An N atom (bonded to 2 H and N, and to Si of the surface) of intact adsorbed N2H4 on clean Si₀.₅Ge₀.₅(100)-p(2×2) with buckled dimers (surface coverage 0.82 nm⁻²) was studied in r²SCAN on r²SCAN+rVV10 geometries (remark: one random arrangement of the alloy), where its ground-state Bader charge of N equals -1.04 e, its N Bader charge (core-hole state, incl. hole charge) equals -1.11 e and its adsorbate's uptake of Bader electrons in response to core ionisation (overstates the charge transfer) equals 0.28.
Within r²SCAN, cubic ruthenium metal (Ru) in Fm3̄m (stretched equally in all directions within (111), thickness unconstrained) (remark: run without spin, though a magnetic state lies lower at the highest stress) is found to have a length of the most stretched Ru–Ru bond at 0% biaxial strain of 2.676 Å, a length of the most stretched Ru–Ru bond at 0.8% biaxial strain of 2.698 Å and a length of the most stretched Ru–Ru bond at 2% biaxial strain of 2.730 Å.
Within LAK ΔSCF on r²SCAN geometries, an In atom (with a share of the trapped electrons; neighbours O at 2.13, 2.25 and 2.27 Å; nearest metal Zn at 3.07 Å; 2.42 Å from the defect) at interstitial H (charge -1; as a hydroxyl; nearest metals In at 2.4 Å, Zn at 2.5 Å, Zn at 2.5 Å, In at 2.6 Å and Zn at 3.4 Å) in amorphous In-Zn oxide (In:Zn = 1:2) (remark: not checked against measurements; a learned potential made the glass; it may ionize in a larger cell; metals trap two of the electrons, and in HSE06 such forms are almost never as stable as charge +1; without the cell's charged background, about 0.2 eV higher per unit of positive charge) is found to have a XPS chemical shift ΔEb of the In 3d level relative to its mean in the defect-free film of -0.42 eV.
Within rev-vdW-DF2, the band of the rock of NH2 bonded to Si (the higher in wavenumber of 2 such; 2 modes per cell) at the reacting site after the step Ru(chd)(CO)3 → Ru(chd)(CO)2* + CO (chd = 1,3-cyclohexadiene) on β-phase Si₃N₄ (0001) surface with areal densities of 6.0 NH₂/nm² and 6.0 NH/nm² (cell covering 1.5 square nanometres) (remark: such values missed their lab check in r2SCAN+rVV10; the product may have lower forms; less sure, as it couples to atoms that were held) is found to have an intensity-weighted mean harmonic frequency of 865 cm-1.
Within PBEsol on r²SCAN geometries, Au on Ru's site in amorphous Ru70Ta30 (mean over sites) (remark: not checked against measurements; a learned potential made the glass) is found to have a substitutional energy with respect to bulk gold and bulk ruthenium of 0.68 eV.
H₃PO₄-promoted aqueous hydrolysis of the Si–H bond in a Si(SiH₃)₂F-H cluster representing silicon (3 additional explicit H₂O, etchant at 1 mol L⁻¹, associative reaction path) was studied in ωB97M-V/C-PCM//B3LYP-D4 (remark: this method missed its lab check), where its ΔG of the reactant complex vs. separated reactants (25 °C) equals 14.3 kJ mol⁻¹, its Gibbs free energy change at 25 °C from the separated reactants to transition state 1 (Si-O bond-forming step) equals 91.0 kJ mol⁻¹, its Gibbs free energy at 25 °C of adduct intermediate Int1 referenced to the infinitely separated reactants equals 65.8 kJ mol⁻¹, its relative Gibbs energy of the adduct INT2 (25 °C, separated reactants as zero) equals 73.9 kJ mol⁻¹, its ΔG(TS3) vs. separated reactants, Si–H bond breaking with H transfer, T = 25 °C equals 90.6 kJ mol⁻¹ and its relative free energy of the product complex (PC) at 25 °C, with the sum of the isolated reactants set to zero equals -46.3 kJ mol⁻¹.
the second intermediate in the aqueous cleavage of the Si-O bond of SiF3-OTi(OH)3 (a cluster model of a silicate of Ti) by water (3 further explicit waters, in pure water, associative path; at this point: adduct) was studied in ωB97M-V/SMD//B3LYP-D4, where its Si-O WBO (bond to leaving group) equals 0.52, its q_IAO(central Si) equals 2.01 e and its IAO charge q(O) of the leaving atom equals -0.84 e.
Within rev-vdW-DF2, the reaction CH3CH2I* → C2H5* + I* on Pt(111) (remark: not checked against measurements) is found to have a reaction energy with each species adsorbed separately of -1.19 eV.
Hydrogen at an interstitial site paired with nitrogen incorporated on the oxygen sublattice in orthorhombic hafnia (HfO₂) in Pca2₁ (charge -1, spin 1/2, on the O site with 3 Hf at a mean 2.10 Å, about C1 symmetry, nucleus: Hf with 6 O at 2.03 to 2.25 Å and 1 N at 2.17 Å, 3.53 Å from the atom with the most spin) was studied in DD-PBE0 on HSE06 geometries (remark: this charge is never the stable one; the electron may be partly the host's own), where its atomic spin population (Voronoi partitioning) equals 0.004 electrons.
AlH adsorbed on Al-terminated NiAl(100) was studied in RPBE//rev-vdW-DF2 (remark: the same calculation in rev-vdW-DF2 missed its lab check), where its reaction energy for formation from Al(s) and H₂(g) equals -0.76 eV.
Within r²SCAN+rVV10, the reaction O-H* + ZnMe2 → O-ZnMe* + CH4 (first ligand exchange) on hydroxylated α-Al2O3(0001), with 15.3 bridging OH per nm² (1.37 nm² cell) is found to have an E_HOMO − E_vac of the slab after the reaction step with any gaseous product removed of -5.72 eV, a vacuum-referenced LUMO level of the slab after the step and desorption of any gaseous product of -0.97 eV and a μ_after − μ_before for the surface in this step (per cell, outward component, without any gaseous product) of -0.38 e Å.
The reaction Zr-O + NH3 → Zr-NH2 + H-O of one molecule with one Zr-O bond in amorphous-phase Zr₂Al₂O₇ (one representative bond of length 2.17 Å between the attacked Zr (bound to 8 O) and the departing O (bound to 1 Al and 2 Zr, at 97° and 112° to the bond)) was studied in rev-vdW-DF2 on r²SCAN+rVV10 geometries (remark: the same calculation in r2SCAN+rVV10 missed its lab check on reaction energies; a learned potential made the glass; other bonds change too; the search is unsure in glasses with a metal; the attacked bond doesn't fully break), where its reaction energy ΔE referenced to the isolated molecule and the bare glass, negative if favorable equals 2.69 eV.
Within DD-r²SCAN, hydrogen at an interstitial site paired with tungsten incorporated on the hafnium sublattice in HZO (HfZrO₄) in Pc (spin magnetic moments of 2 and 1 μB in charge states +1 and 0, respectively, metastable in charge state 0) (remark: a lower electronic state was found; from an extrapolated curve; such barriers missed their lab check, and real ones can be far lower) is found to have a classical activation energy for electron capture at charge +1, from the CC diagram of 0.01 eV.
An aluminum vacancy paired with sulfur incorporated on the nitrogen sublattice in wurtzite aluminum nitride in P6₃mc (charge 0, spin 1, about Cs symmetry, nucleus: N with 3 Al at 1.88 to 1.89 Å, with the most spin, mean of 2 alike) was studied in HSE06, where its isotropic ¹⁴N hfcc equals 15.1 MHz, its ¹⁴N anisotropic hyperfine constant b (A∥ = a + 2b) equals 18.7 MHz, its ¹⁴N nuclear quadrupole coupling constant equals 5.45 MHz, its η equals 0.04, its atomic spin population (Voronoi partitioning) equals 0.824 electrons and its s-projected spin magnetization within the atom's PAW sphere equals 0.021 electrons.
An unsupported 0.67-nm-thick nanosheet with (100) faces, made of cubic tantalum monocarbide (TaC) in Fm3̄m (number of atomic layers N = 3) was studied in RPBE on rescaled r²SCAN geometries (remark: not checked against measurements), where its energy per atom relative to the bulk crystal at 0 K equals 0.281 eV per atom and its surface excess energy based on nominal area at 0 K equals 1.34 J/m².
A surface Ge atom (bonded to 3 Ge, and to Ti of the adsorbate; 0.3 Å below the adsorbate-free surface's top heavy atom) beside the adsorbed product of the step Ti(NMe2)4 → Ti(NMe2)3* + NMe2* on bare Ge(100), with buckled dimers (p(2×2)) (coverage 0.78 per nm²) was studied in r²SCAN on r²SCAN+rVV10 geometries (remark: the product may have lower forms), where its ground-state Bader charge of Ge equals -0.28 e and its Ge Bader charge (core-hole state, incl. hole charge) equals -0.57 e.
Within PBEsol on HSE06 geometries, rhodium at an interstitial site in wurtzite gallium(III) nitride in P6₃mc (charge 0, spin 1/2, about C1 symmetry, nucleus: Ga with 3 N at 1.87 to 2.23 Å and 1 Rh at 2.21 Å, 2.21 Å from the atom with the most spin) is found to have an e²qQ/h for ⁶⁹Ga of 75.9 MHz and an atomic spin population (Voronoi partitioning) of 0.008 electrons.
cubic BN (F-43m) with Ge at 3.12% of the N positions and a dopant density of 2.7 × 10²¹ /cm³ (periodically repeated neutral impurity with 3m point symmetry, at the pure host's r2SCAN lattice constants, SOC not included) was studied in r²SCAN (remark: not checked against measurements; another form is close in energy, and other methods may prefer it), where its calculated centroid of the second-lowest majority-spin impurity band in the band gap, measured from the valence band maximum equals 1.94 eV, its calculated bottom of the second-lowest in-gap impurity band in the majority-spin channel, referenced to the valence band maximum equals 1.77 eV, its calculated top of the second-lowest majority-spin impurity band in the gap above the valence band edge equals 2.18 eV, its filling fraction of the second-lowest in-gap impurity band in the majority-spin channel equals 100 %, its percentage of the second-lowest majority-spin gap impurity band residing on the Ge atom equals 33 % and its 2nd-lowest majority-spin in-gap IB weight on Ge's neighbors equals 27 %.
Within HSE06 on r²SCAN+rVV10 geometries, Sr- and Ta-codoped o-HfO₂ (Pca2₁), Sr at 3.12% and Ta at 6.25% of the cation sublattice (zero external stress, single Hf₂₉Ta₂SrO₆₄ SQS cell, concerted ferroelectric switching by O migration across the cation layers via Pbcm) (remark: not checked against measurements) is found to have an energy barrier to polarisation reversal, ΔEb of 186.5 meV per formula unit.
Nitrogen incorporated on the oxygen sublattice in bixbyite indium(III) oxide in Ia3̄ (in the q = -1 charge state) was studied in r²SCAN, where its shortest N–In interatomic distance equals 2.10 Å, its spring constant for stretching between nitrogen and the closest indium atom equals 10.1 eV/Å², its d(N–In) for the 2nd–3rd nearest In atoms equals 2.14 Å, its N–In stretching force constant for the 2nd to 3rd nearest In atoms equals 7.9 eV/Å², its 4th shortest N–In interatomic distance equals 2.17 Å and its N–In stretching force constant for the 4th nearest In atom equals 7.0 eV/Å².
a rutile-based superlattice of TiO₂ and SiO₂ layered parallel to the (101) plane (3/1 periodicity in cation planes, lattice fixed at its zero-stress parameters, space group P21/c, directions as in ideal rutile, single domain at T = 0 K) was studied in r²SCAN+rVV10 with PBEsol's Born charges and ε∞ (remark: this method missed its lab check; undoped rutile TiO2 comes out much too soft), where its minimum principal static relative permittivity equals 81.5, its second-largest eigenvalue of the total (electronic + ionic) dielectric tensor equals 94.0 and its static dielectric constant εs (largest principal component) equals 137.
Within r²SCAN, the nearest metal to an H on metal at an O vacancy holding one H (charge -1; with two electrons trapped on metals) in amorphous InGaZnO₄ quenched at 3 K/ps (remark: such values missed their lab check; a learned potential made the glass; some sites may ionize in a larger cell; some sites include a lasting rearrangement of the glass; most sites are probably less stable than at charge +1) is found to have an absolute ⁶⁷Zn C_Q (mean of 14 sites where that metal is Zn) of 21.8 MHz, a 14-site minimum of the magnitude of C_Q = eQV_zz/h for Zn-67 where the atom in question is Zn of 14.1 MHz, a ⁶⁷Zn C_Q magnitude (max of 14 Zn sites) of 37.6 MHz, a standard deviation (1σ) of the magnitude of the ⁶⁷Zn quadrupolar coupling constant C_Q over 14 Zn sites of 7.6 MHz, a mean absolute value of C_Q(Zn-67) over the 11 sites bonded to 3 O plus 1 H of 21.6 MHz and a mean absolute value of C_Q(Zn-67) over the 3 sites bonded to 4 O plus 1 H of 22.6 MHz.
Within HSE06 ΔSCF on r²SCAN+rVV10 geometries, a Cl atom (bonded to Al; one of 2 alike) of intact adsorbed AlMeCl2 on Si(100)-(2×1) with every dimer capped by one OH and one H, the OH groups aligned on one side of the row (surface coverage 0.85 nm⁻²) (remark: its lab check passed, but had no case like this; the surface is metastable, as it has a lower form) is found to have an EB(Cl 2p3/2) (adsorbate-free surface E_vac = 0, calibrated to one experimental line) of 203.26 eV.
Within r²SCAN+rVV10, the reaction Si2H6(g) → SiH3* + SiH3* (dissociative adsorption) at two neighbouring top atoms (bare C and bare C) on 4H-SiC(0001̄), otherwise H-terminated (cell cross-section 0.98 nm² parallel to the surface) (remark: not checked against measurements) is found to have a reactant adsorption energy (negative if bound) of -0.36 eV and a reaction energy from separated reactants to product of -4.42 eV.
gaseous Pt(CH3)2CpF was studied in ωB97X-D3(BJ), where its electric dipole moment equals 4.74 D.
one N atom on free-standing graphene with a C6-ring vacancy was studied in r²SCAN+rVV10 (remark: barely checked against measurements), where its E(host) + E(free atom) − E(host + atom) at the lowest-energy site equals 6.70 eV, its relative energy at the most stable site, ½ N₂ reference equals -1.93 eV and its deepest-site energy referenced to an adatom on the defect-free sheet equals -6.25 eV.
an Zr atom dissolved interstitially in amorphous Ru₅₀Ti₅₀ (relaxed from the largest voids, site-averaged) was studied in PBEsol on r²SCAN geometries (remark: the same calculation in r2SCAN missed its lab check; a learned potential made the glass; single hops understate the barrier to diffusion), where its energy barrier of the most facile single hop equals 1.25 eV.
P on In's site next to a vacancy of In in zinc-blende InP in F-43m (charge 0, spin 1/2, about Cs symmetry, nucleus: In with 4 P at 2.55 to 2.57 Å, 2.55 Å from the atom with the most spin) was studied in DD-PBE0 on HSE06 geometries (remark: a lower, rearranged state exists), where its atomic spin population (Voronoi partitioning) equals 0.003 electrons.
Within RPBE on r²SCAN geometries, lithium incorporated on the nickel sublattice in trigonal Al₃Ni₂ in P3̄m1 (rich limits from the elemental reference phases or the onset of spontaneous vacancy formation, neglecting secondary compound phases) (remark: not checked against measurements) is found to have a defect formation energy of dissolved Li, Ni-rich chemical potentials, bulk Li reference of 1.53 eV and a defect formation energy of dissolved Li, Al-rich chemical potentials, bulk Li reference of 0.04 eV.
Within HSE06, the lithium–vacancy pair moving on the beryllium sublattice in wurtzite beryllia (path: the lowest for long-range travel within one plane, charge -3) (remark: the pair may not be bound; not checked against measurements) is found to have a migration barrier of 1.71 eV.
Within collision-limit rate theory on PW6B95-D3(BJ)//ωB97X-D3(BJ), the metathesis reaction Zr(C₂H₅)F₃ + Zn(C₂H₅)₂ → Zr(C₂H₅)₂F₂ + Zn(C₂H₅)F in the gas phase (remark: not checked against measurements; no saddle was found, and the real rate may be far lower) is found to have a log10 of an upper limit on the rate constant (cm³ molecule⁻¹ s⁻¹) at 100 °C in the high-pressure limit of -25.0, a log10 of an upper limit on the rate constant (cm³ molecule⁻¹ s⁻¹) at 200 °C in the high-pressure limit of -21.7, a log10 of an upper limit on the rate constant (cm³ molecule⁻¹ s⁻¹) at 300 °C in the high-pressure limit of -19.5 and a log10 of an upper limit on the rate constant (cm³ molecule⁻¹ s⁻¹) at 400 °C in the high-pressure limit of -18.0.
A sulfur vacancy paired with nitrogen incorporated on the sulfur sublattice in 2H-tungsten disulphide in P6₃/mmc (C_3v-symmetric center with charge +1, 2H host at measured lattice parameters) was studied in r²SCAN, where its average distance between the defect N atom and 3 neighboring W atoms equals 1.940 Å and its net μ_spin equals 0 Bohr magnetons.